Simulation summary

| Compound | Symmetry | Case | Functional | Result |
|---|---|---|---|---|
| K4Pt | R-3m | - | r2SCAN+rVV10, from the Fermi surface | mean free-carrier plasma frequency ωpl 1.93 eV |
| Sc4BC4 | I4/mmm | - | r²SCAN | heat of formation -0.60 eV per atom |
| LiCaPO4 | P31c | - | GGA-PBEsol | rigidity modulus 36 GPa; elastic modulus 92 GPa |
| Ba16Ga8TaNb7O48 | P3m1 | - | r²SCAN | volume per atom 13.4 Å³ per atom |
| CaTiNiPtBi2 | I212121 | - | r²SCAN | heat of formation -0.61 eV per atom |
| ReB3 | P-6m2 | (21-30) surface | r²SCAN | surface energy 3.47 J/m² |
| 2H-MoTe2 | P63/mmc | - | strained cells' stresses (r2SCAN+D4) | P-wave modulus (AMSET input) 74 GPa |
| Be2GeSiN4 | I-4 | - | HSE | net magnetization 0.00 μB/atom |